[HSE06 hybrid DFT] Rb2TaSI5 [I4mm, #107] (remark: without LO-TO splitting): highest-frequency Γ mode without LO–TO splitting = 497 1/cm